First-principles data

Crystal & Space group & System & Theory & Remark & Result \\
\hline
amorphous InGaZnO$_{4}$ with 6.9 OH/nm² & - & band of the antisymmetric W-F stretch of F bonded to W (mixed with the W-O stretch of OH bonded to Ga and W; the lower in wavenumber of 2 such; one mode per cell) at the reacting site after the step O-WF5* + H2O → O-WF4(OH)* + HF (earlier: WF6 binds at O-H and loses F as HF), in-plane cell area of 1.2 nm² & r2SCAN+rVV10 & such values missed their lab check in r2SCAN+rVV10; one small patch, and a learned potential made the glass; the product may have lower forms & harmonic wavenumber 477 cm-1; harmonic wavenumber with D in place of H 462 cm-1 \\
hydroxylated monoclinic HfO$_{2}$($\bar{1}$11) slab carrying 2.3 bridging and 2.3 terminal OH groups per square nanometer & - & band of the twist of CH2 bonded to two C (mixed with the rock of CH3 bonded to C; one mode per cell) at the reacting site after the step O-H* + Ru(EtCp)(dmpd) → O-Ru(EtCp)* + Hdmpd (dmpd = 2,4-dimethylpentadienyl), in-plane cell area of 1.3 nm² & r2SCAN+rVV10 & not checked against measurements; the product may have lower forms & infrared intensity (per cell, field normal to the surface) 0.8 km/mol \\
Cu on the Si site at the (111) twin boundary in MnP-type NiSi & - & Si-site substitution at the loosest site, GB area per solute 1.14 nm² & r2SCAN meta-GGA & not checked against measurements & segregation energy from a substitutional site in bulk NiSi (negative if bound) 0.20 eV \\
CH4 adsorbed on Al-terminated γ-TiAl(110) precovered with 10.2 CH3 per nm² & - & in-plane cell area 1.37 nm² & RPBE//rev-vdW-DF2 & the same calculation in rev-vdW-DF2 missed its lab check on clean surfaces; the surface itself rearranges; the layer rearranges into a lower form than its reference; may include a further rebuilding of the surface & adsorption energy (negative if bound) 0.05 eV; change in adsorption energy from the clean surface (positive if weaker) 0.01 eV \\
amorphous In-Ga-O with In:Ga = 1:2 & - & In atom (bonded to 6 O at 2.00 to 2.61 Å), quenched sample no. 7, free of defects & r2SCAN with semicore states & such values missed their lab check, which had only other elements; a learned potential made the glass & quadrupole coupling C_Q of ¹¹⁵In -364 MHz \\
hydroxylated hexagonal La$_{2}$O$_{3}$(0001) surface at a coverage of 10.0 OH nm⁻² & - & surface O atom (bonded to H and 3 La; donating an H bond to F; 0.2 Å below the adsorbate-free surface's top heavy atom) beside reacted ClF3 (split into ClF2 (on La) and F (on La)), surface coverage 0.83 nm⁻² & r2SCAN ΔSCF on r2SCAN+rVV10 geometries & its lab check passed, but had no case like this; one of several forms of this termination; the surface is metastable, as it has a lower form; the substrate's O line converged slowly; other products may be lower; a little less sure, as it converged slowly & core-level O 1s binding-energy shift (relative to the substrate's own line) 1.77 eV; final-state (screening) part of the O 1s shift (relative to the substrate's own line) 1.29 eV \\
BN & F$\bar{4}$3m, No. 216 & Si$_{B}$–H$_{i}$ complex, charge +1, spin 1/2, about C3v symmetry, nucleus: N with 4 B at 1.56 to 1.60 Å and 1 H at 1.79 Å, 1.79 Å from the atom with the most spin, mean of 3 alike & r2SCAN on HSE06 geometries & this charge is never the stable one & quadrupole coupling eQVzz/h of ¹⁴N -0.41 MHz; net spin on the atom (in its Voronoi cell) 0.056 electrons \\
TiI4 adsorbed on a silicon-terminated C54 TiSi2(111) surface already carrying 3.7 N(CH3)2 per square nanometer & - & 1.36 nm² cell & rev-vdW-DF2 & this method missed its lab check on clean surfaces; an adsorbed state may be short-lived; it binds differently on the clean surface & change in adsorption energy from the clean surface (positive if weaker) 0.71 eV \\
amorphous In-Zn-O with In:Zn = 2:1 & - & O atom (neighbours Zn at 2.17 Å (which has 5 O), In at 2.27 Å (5 O), In at 2.28 Å (5 O), In at 2.30 Å (5 O), In at 2.31 Å (6 O); 2.33 Å from the defect) at an O vacancy (charge 0; the missing O was bonded to 3 In; nearest metals In at 1.7 Å, In at 2.3 Å, In at 2.5 Å, In at 3.0 Å and In at 3.2 Å) & LAK with a full core hole on r2SCAN geometries & such values missed their lab check; a learned potential made the glass; the structure isn't a minimum in HSE06 & shift of the onset of the O K-edge absorption (relative to the same atom without the defect) -0.23 eV; shift of the centroid of the O K-edge absorption (relative to the same atom without the defect) -0.09 eV \\
an O vacancy near the interface of Al2O3 on In-terminated InP(001) & - & 0.1 Å into the amorphous Al2O3 from interface 1, the upper cation-terminated (001) face of InP against Al2O3, at a site bonded to 1 Al + 2 In, Fermi level at the VBM of InP, against O2 molecules & r2SCAN meta-GGA & one site in one model; includes a wider rearrangement of the stack; not checked against measurements & formation energy (charge 0) 4.56 eV; formation energy (charge -2) 7.77 eV \\
the gas-phase ligand exchange Sb(N(CH3)2)3 + BH3 → SbH(N(CH3)2)2 + BH2N(CH3)2 & - & - & transition-state theory with Eckart tunneling on PBE0-D3(BJ)//ωB97X-D3(BJ) & not checked against measurements; in ωB97M-V at 300 °C it's limited by collisions, so only an upper bound; overstated, as the saddle lies below the reactants & log10 of the rate constant in cm³ molecule⁻¹ s⁻¹ (100 °C, high-pressure limit) -9.2; log10 of the rate constant in cm³ molecule⁻¹ s⁻¹ (200 °C, high-pressure limit) -9.2; log10 of the rate constant in cm³ molecule⁻¹ s⁻¹ (300 °C, high-pressure limit) -9.1; log10 of the rate constant in cm³ molecule⁻¹ s⁻¹ (400 °C, high-pressure limit) -9.1 \\
TaC & Fm-3m & free-standing 1.79 nm thick (100) film, 8 atomic layers, 300 K, current along [011], by projection on atomic spheres & r2SCAN meta-GGA & - & share of the ballistic conductance (layer 1 from the top, Ta/C) 12.0 %; share of the ballistic conductance (layer 2 from the top, Ta/C) 13.8 %; share of the ballistic conductance (layer 3 from the top, Ta/C) 11.8 %; share of the ballistic conductance (layer 4 from the top, Ta/C) 12.5 % \\
baddeleyite (ZrO$_{2}$) & - & Sc$_{Zr}$–V$_{O}$ complex, charge +2, spin 1/2, on the O site with 3 Zr at a mean 2.09 Å, about C1 symmetry, nucleus: O with 1 Sc at 2.17 Å and 2 Zr at 2.22 to 2.36 Å, with the most spin & r2SCAN on HSE06 geometries & in a test radical the isotropic part was over 25% off the all-electron value & isotropic ¹⁷O hyperfine coupling a -83.2 MHz; axial ¹⁷O hyperfine coupling b (A∥ = a + 2b) -106 MHz \\
SiHCl$_{3}$ adsorbed on Co/Si-terminated CoSi(100) precovered with 0.6 iPr-dad per nm² & - & 1.56 nm² cell, iPr-dad: 1,4-diisopropyl-1,4-diazabutadiene & optB88-vdW//rev-vdW-DF2 & the same calculation in rev-vdW-DF2 missed its lab check on clean surfaces & adsorption energy (negative if bound) -1.82 eV \\
H_i in a-In-Ti-O (In:Ti = 5:1) & - & avg. over sites & DD-PBE0 & a learned potential made the glass; not checked against measurements & lowest single-hop barrier (charge +1, the proton moves to another O) 0.77 eV \\
an O vacancy near the interface of SiO2 on Si(001) & - & 5.3 Å into the amorphous SiO2 from interface 1 & HSE06 hybrid DFT & one site in one model; shallow levels aren't counted & stable charge across the gap of Si 0.00 e \\
alpha-AlF$_{3}$ (01$\bar{1}$2), 6-fold coordinated site & - & reaction Al* + F* + NH3(g) → Al(NH2)* + HF(g) at a top Al atom (originally bonded to 6 F), surface area of 1.92 nm² per cell & ωB97M-V//r2SCAN+rVV10 & not checked against measurements & reaction energy of the ligand's uptake 0.44 eV \\
La$_{2}$Si$_{2}$O$_{7}$ in the amorphous state & - & reaction Si-O + CH3OH → Si-OCH3 + H-O of one molecule with one Si-O bond, one representative site, d(Si–O) = 1.66 Å, ∠Si–O–Si = 118°, attacked Si bound to 4 O, leaving O to 2 Si & transition-state theory on r2SCAN+rVV10 & not checked against measurements; a learned potential made the glass; other bonds change too; may be several orders of magnitude too high; the search is unsure in glasses with a metal; no tunnelling or back reaction & log10 of the rate per bond in s⁻¹ (in equilibrium with the gas at 1 bar, 25 °C) -40.0 \\
amorphous In-Zn-O with In:Zn = 5:1 & - & O atom (bonded to 4 In and 1 Zn; 3.06 Å from the defect) at interstitial H (charge +1; as a hydroxyl; nearest metals Zn at 2.4 Å, In at 2.6 Å, Zn at 2.7 Å, In at 2.7 Å and In at 2.8 Å) & LAK on r2SCAN geometries & such values missed their lab check; a learned potential made the glass & quadrupole coupling C_Q of ¹⁷O -1.89 MHz \\
initially bare TiN(100), then modified (added O: 11.2 per nm²) & - & recoil ejection of O from the surface, kick along the outward normal to the O atom, which has 2 O-Ti bonds to the surface and is outermost, 0.71 nm² cell at 0 K & RPBE on r2SCAN geometries & not checked against measurements & frozen-atom removal energy (to take neutral O far away with every atom frozen) 8.03 eV \\
Ru & P63/mmc & Cl-F pair (Cl off-centre on a vacant Ru site and F off-centre on a vacant Ru site), 96-site supercell, 2.56 Å apart, on lattice sites 2.65 Å apart, sharing no host neighbours, Cl beside 4 Ru, F beside 3 Ru & r2SCAN meta-GGA & - & change in the relaxation volume on pairing -0.7 Å³; largest displacement of a host atom 0.09 Å; Bader charge of Cl -0.48 e; shortest Cl-Ru distance 2.40 Å; displacement of Cl off the lattice site 0.84 Å; Bader charge of F -0.68 e \\
V_Si close to the interface of Si grown pseudomorphically on Si$_{0.75}$Ge$_{0.25}$(001) & - & 2.0 Å into the Si from interface 1, at a site bonded to 4 Si & r2SCAN meta-GGA & one site in one model; a nearby site is lower; a lower state of another sort isn't counted; the same calculation in HSE06 missed its lab check & transition level above valence band of Si0.75Ge0.25 (0/-1) 0.32 eV \\
siloxane-terminated α-quartz SiO$_{2}$(0001) surface & - & C atom (in C3H8N; bonded to 3 H and C) of the adsorbed product of the step Hf(NEtMe)4 → Hf(NEtMe)3* + NEtMe*, surface coverage 0.70 nm⁻² & PBEsol ΔSCF on r2SCAN+rVV10 geometries & not checked against measurements; the product may have lower forms & core-level C 1s binding-energy shift (relative to C bonded to 3 H and C in gaseous Hf(NEtMe)4) 0.73 eV \\
4H-SiC & P63mc & Cl on C's site next to interstitial F, on the hexagonal site of C, net spin 1 μB at charge +1 and 0 μB at charge 0 & HISS & from an extrapolated curve; such barriers missed their lab check, and real ones can be far lower & classical capture barrier from the configuration-coordinate curves (hole capture at charge 0) 2.46 eV \\